Simulation summary

- low-density amorphous InGaZnO4 (4.75 g/cm³), O atom (bonded to 1 In and 2 Zn; 3.98 Å from the defect) at interstitial H (charge +1; as a hydroxyl; nearest metals Zn at 2.6 Å, Zn at 2.6 Å and In at 3.1 Å): HSE06 on r2SCAN geometries (remark: such values missed their lab check; a learned potential made the glass) ¹⁷O QCC (C_Q) 5.31 MHz